{"formula": "Co3ZnC", "sg": "No. 221", "xc": "r2SCAN", "atomic volume [Å3/atom]": 10.3}